First-principles data

compound	space group	system	functional	result
InB2N2P	Cm	-	PBEsol	average nearest-neighbor distance at the 2-coordinate In site 2.026 Å
MgCd5S6	P31m	+2% uniaxial strain along [0001]	r2SCAN	unit cell dimension a 7.124 Å; lattice parameter c 6.860 Å; density 4.288 g/cm3; average distance from each atom to its closest neighbor 2.510 Å; shortest Mg–neighbor distance in the first coordination shell 2.453 Å; maximum first-shell Mg–neighbour separation r_max 2.463 Å
HfTiC2	Pmmn	+1.5% biaxial strain in the (010) plane	PBE	density of states within about 0.2 eV of the Fermi energy 0.146 states/eV per atom; strain energy per atom 7.955 meV per atom; direction-averaged in-plane stress σ_ip (positive for tension) 7.681 GPa
ordered Cd0.5Zn0.5O	R3m, #160	-	AM05	atomic volume 14.0 Å³/atom